{"compound": "RhZn2Al6", "space_group": "P-62m, hexagonal", "method": "MACE-MPA-0 (machine-learned potential)", "remark": "without LO-TO splitting", "highest zone-center phonon frequency [cm-1]": 297}